Calculated properties

| crystal | symmetry | method | result |
|---|---|---|---|
| Cd4SeSPo2 | Fmm2, no. 42 | PET-MAD-S 1.6 (machine-learned potential) | ΔE vs. I-4 order 13.69 meV/atom |
| AgAlKFrCl6 | F-43m, no. 216 | PET-MAD-S 1.6 (machine-learned potential) | lowest Γ-point phonon frequency excluding acoustic modes (imaginary reported as negative) 29.99 cm^-1 |
| MoHfPtS6 | P3m1, no. 156 | PBEsol+DMFT | largest paramagnetic-state d-shell local moment at long times 0.306 μ_B; highest instantaneous on-site magnetic moment of the d electrons 1.876 μ_B; QP mass enhancement 1.296 |
| ZnCuIrRu | F-43m, no. 216 | PET-OMat-S (machine-learned potential) | C11 159.7 GPa; C12 217.9 GPa; C44 100.7 GPa |